orthorhombic Al3P2As [No. 44], +1.6% biaxial strain in the (001) plane; GGA-PBEsol (remark: without LO-TO splitting); highest zone-center phonon 424 cm-1